TiAmSiO₅ [Cc, monoclinic] by DFT-HSE06 -> calculated bandgap energy 1.1 eV